Computed values

gaseous Mg(OiPr)2, name: diisopropoxomagnesium by ωB97M-V//ωB97X-D3(BJ) -> proportion of O 2p character in the vertically ionised molecular orbital 71 %, proportion of H 1s character in the vertically ionised molecular orbital 14 %, proportion of C 2p character in the vertically ionised molecular orbital 12 %, rms radius of the orbital vacated by ionization without geometry relaxation 2.6 angstrom